[r2SCAN+rVV10] SiOCH model surface of methylated a-SiO2 (2.8 Si-CH3/nm², 1.4 OH/nm²), reaction O-H* + Ru(EtCp)2 → O-Ru(EtCp)* + EtCpH (Ru(EtCp)2 = bis(ethylcyclopentadienyl)ruthenium) at a full inhibitor layer of (dimethylamino)dimethyl(octyl)silane (bound by SiMe2(nOct)(NMe2) + H* → SiC10H23* + C2H7N; 0.7 per nm²), 1.45 nm² periodic slab model (remark: not checked against measurements; one patch of a glass that a learned potential made; the slab may have a lower form): transition-state energy (relative to the separated reactants) = 1.70 eV, activation barrier (from the adsorbed state) = 2.39 eV, shift of the transition-state energy by the inhibitor (inhibited less uninhibited surface, each at its best site) = 0.52 eV, reaction energy (from the separated reactants to the adsorbed products) = 0.90 eV, reaction energy (from the separated reactants to the separated products) = 2.59 eV
[rev-vdW-DF2//r2SCAN+rVV10] clean Mo(110), reaction [S]* + MoO2Cl2 → Cl* + [S]MoO2Cl* at a full inhibitor layer of hexanethiol (bound by HexSH → C6H13* + S* + ½ H2; 2.6 per nm²), 1.54 nm² periodic slab model (remark: not checked against measurements; from a constrained structure, not a true saddle): transition-state energy (relative to the separated reactants) = -1.74 eV, activation barrier (from the adsorbed state) = 0.39 eV
[optB88-vdW//r2SCAN+rVV10] amorphous Si3N4 with 4.3 NH2 and 4.3 NH per nm², reaction N-H* + Hf(NMe2)4 → N-Hf(NMe2)3* + HNMe2 (Hf(NMe2)4 = tetrakis(dimethylamido)hafnium) at a full inhibitor layer of dichlorodimethylsilane (bound by SiMe2Cl2 + H* → SiC2H6Cl* + HCl; 2.6 per nm²), 1.16 nm² cell (remark: not checked against measurements; its edge-sharing tetrahedra may be unusually reactive; one patch of a glass that a learned potential made; the slab has a lower form): transition-state energy (relative to the separated reactants) = 0.86 eV, activation barrier (from the adsorbed state) = 1.88 eV, shift of the transition-state energy by the inhibitor (inhibited less uninhibited surface, each at its best site) = 1.80 eV, reaction energy (from the separated reactants to the adsorbed products) = 0.81 eV, reaction energy (from the separated reactants to the separated products) = 0.25 eV
[r2SCAN+rVV10] clean Ru(0001), reaction [C11H19O2]* + Ru(EtCp)2 → EtCp* + [C11H19O2]Ru(EtCp)* (Ru(EtCp)2 = bis(ethylcyclopentadienyl)ruthenium) at a full inhibitor layer of 2,2,6,6-tetramethyl-3,5-heptanedione (enol) (bound by Hthd → C11H19O2* + ½ H2; 1.9 per nm²), 1.57 nm² periodic slab model (remark: not checked against measurements; from a constrained structure, not a true saddle): transition-state energy (relative to the separated reactants) = 5.84 eV, activation barrier (from the adsorbed state) = 6.49 eV